Calculated properties

| Formula | Symmetry | Method | Remark | Result |
|---|---|---|---|---|
| Sc2Ir | I4/mmm | HSE | - | calculated band gap 0.00 eV |
| Mg3CdSTe3 | R3m | TM | - | average electron effective mass 0.21 mₑ |
| tetragonal Zr4AgCu | No. 97 | GGA-PBEsol | - | frequency of the lowest Γ-point optical mode (negative values denote imaginary frequencies) 62.85 cm^-1 |
| cubic CoNi7 | No. 225 | r²SCAN | without LO-TO splitting | highest phonon wavenumber at q = 0 (without LO–TO splitting) 304 cm^-1 |